| formula | space group | system | functional | remark | defect formation energy [eV] |
|---|---|---|---|---|---|
| ScAg8Zn4 | C2/m | neutral Zn on the Ag site (14-fold site), 26 atoms per supercell, pure elements as reference | r²SCAN | - | 0.0 |
| FeRh4AuGa2 | P4/mmm | neutral Fe on the Au site, 32 atoms per supercell, pure elements as reference | HSE | doubtful: it includes the strain energy of another functional's geometry | -1.6 |
| Hf3PtAl3Ge2 | P31m | neutral Ge-on-Al antisite, 27-atom cell, from the pure elements | HSE | doubtful: it includes the strain energy of another functional's geometry | 1.1 |
| BaScCuTe3 | Cmcm | neutral Sc interstitial, 36 atoms per supercell, pure elements as reference | r2SCAN+D3(BJ) | - | 1.8 |
| YIr6Ge3Si | P-6m2 | neutral Ir-site vacancy (12-fold site), 33 atoms per supercell, pure elements as reference | GGA-PBEsol | - | 1.1 |
| Y3WO7 | C2221 | neutral O-site vacancy (site 2 of 5), 44 atoms per supercell, pure elements as reference | r²SCAN | - | 2.6 |
| ordered Cd0.625Zn0.375Se | Cm | neutral Cd-site vacancy (site 4 of 5), 32 atoms per supercell, pure elements as reference | PET-OMAD-S+D3(BJ) (machine-learned potential) | - | 2.9 |
| KBaTa2O6 | Fm-3m | neutral Ta-site vacancy, 30 atoms per supercell, pure elements as reference | SG4 | doubtful: it includes the strain energy of another functional's geometry | 9.3 |
| ordered LaAs0.8Sb0.2 | Immm | neutral Sb-site vacancy, 50 atoms per supercell, pure elements as reference | HSE | doubtful: it includes the strain energy of another functional's geometry | 2.7 |
| Sn2Ge3SeTe4 | Cm | neutral Ge-on-Te antisite (site 4 of 4), 30-atom cell, from the pure elements | rev-vdW-DF2 | doubtful: it includes the strain energy of another functional's geometry | 1.3 |
| Mn5Co3 | Cmmm | neutral Mn-on-Co antisite (next to 2 Co and 10 Mn), 32-atom cell, Mn-rich | r²SCAN | doubtful: it includes the strain energy of another functional's geometry | 0.7 |
| Sb6S2Se3Te4 | P1 | neutral Se vacancy (site 2 of 3), 30-atom cell, from the pure elements | LDA | doubtful: it includes the strain energy of another functional's geometry | 1.6 |